Calculated properties

Calculations on B2H6 adsorbed on F-terminated Si(100)-(2×1) with one F per dimer atom (not dissociated, surface concentration 0.85E14 cm-2) with r²SCAN+rVV10 yield an energy cost of deforming the surface to its adsorbed geometry of 0.02 eV, an adsorbate distortion energy of 0.00 eV, an adsorbate-surface interaction energy E_int at the adsorbed geometry of -0.28 eV and a nonlocal dispersion contribution to the adsorption energy of -0.15 eV.

With r²SCAN+rVV10, we obtain for hexafluoroacetylacetone (enol) adsorbed on hydroxylated monoclinic HfO2(-111), with 2.3 terminal OH, 2.3 bridging OH and 2.3 H2O per nm² (not dissociated, surface concentration 0.76E14 cm-2) (remark: at best metastable, as a reacted form is lower in r2SCAN+rVV10; a bond of the surface opens) an energy cost of deforming the surface to its adsorbed geometry of 2.45 eV, an adsorbate distortion energy of 2.15 eV, an adsorbate-surface interaction energy E_int at the adsorbed geometry of -5.53 eV and a nonlocal dispersion contribution to the adsorption energy of -0.73 eV.

With r²SCAN+rVV10, we obtain for MeOH adsorbed on fluorinated anatase TiO2(001), with 4.7 terminal F per nm² (coverage 0.78 per nm², intact) (remark: the real surface's reconstruction is left out) an energy cost of deforming the surface to its adsorbed geometry of 0.75 eV, an adsorbate distortion energy of 0.05 eV, an adsorbate-surface interaction energy E_int at the adsorbed geometry of -2.07 eV, a nonlocal dispersion contribution to the adsorption energy of -0.24 eV, a ΔZPE_ads of 0.08 eV and a highest normal-mode wavenumber of the adsorbate in the harmonic approximation of 3505 cm-1.

With r²SCAN+rVV10, we obtain for SiH2(NHtBu)2 adsorbed on bare β-Ga2O3(010) (not dissociated, surface concentration 0.49E14 cm-2) (remark: the surface is metastable, as it has a lower form; at best metastable, as a reacted form is lower in r2SCAN+rVV10; a bond of the surface opens) an energy cost of deforming the surface to its adsorbed geometry of 2.86 eV, an adsorbate distortion energy of 4.45 eV, an adsorbate-surface interaction energy E_int at the adsorbed geometry of -10.81 eV and a nonlocal dispersion contribution to the adsorption energy of -0.75 eV.

With r²SCAN+rVV10, we obtain for SiMe3(NMe2) adsorbed on TiN(111), with a full layer of F in the places of the next N (coverage 1.08 per nm², intact) (remark: an idealized termination) an energy cost of deforming the surface to its adsorbed geometry of 0.01 eV, an adsorbate distortion energy of 0.02 eV, an adsorbate-surface interaction energy E_int at the adsorbed geometry of -0.54 eV and a nonlocal dispersion contribution to the adsorption energy of -0.44 eV.

With r²SCAN+rVV10, we obtain for N2H4 adsorbed on bare InP(110) (coverage 0.68 per nm², intact) an energy cost of deforming the surface to its adsorbed geometry of 0.10 eV, an adsorbate distortion energy of 0.01 eV, an adsorbate-surface interaction energy E_int at the adsorbed geometry of -1.48 eV, a nonlocal dispersion contribution to the adsorption energy of -0.17 eV, a ΔZPE_ads of 0.07 eV and a highest normal-mode wavenumber of the adsorbate in the harmonic approximation of 3519 cm-1.

Calculations on the HBr/amorphous Al2O3 adsorption system with a bare substrate (not dissociated, surface concentration 0.90E14 cm-2) with r²SCAN+rVV10 (remark: one small patch, and a learned potential made the glass; at best metastable, as a reacted form is lower in r2SCAN+rVV10) yield an energy cost of deforming the surface to its adsorbed geometry of 0.13 eV, an adsorbate distortion energy of 0.01 eV, an adsorbate-surface interaction energy E_int at the adsorbed geometry of -0.73 eV, a nonlocal dispersion contribution to the adsorption energy of -0.19 eV, a ΔZPE_ads of 0.05 eV and a highest normal-mode wavenumber of the adsorbate in the harmonic approximation of 2259 cm-1.

With r²SCAN+rVV10, we obtain for HMDS on bare Pd(111) (not dissociated, surface concentration 0.95E14 cm-2) an energy cost of deforming the surface to its adsorbed geometry of 0.00 eV, an adsorbate distortion energy of 0.12 eV, an adsorbate-surface interaction energy E_int at the adsorbed geometry of -1.36 eV and a nonlocal dispersion contribution to the adsorption energy of -0.76 eV.